| Crystal | Method | Log10 of the contact resistivity in Ω cm² |
|---|---|---|
| Sn in a void on the film side of the a-Ti0.33Si0.67/Si interface (sample 3, site 2, coordinated by 2 Ti and 6 Si) | a tunnelling model on HSE06+SOC | -9.00 |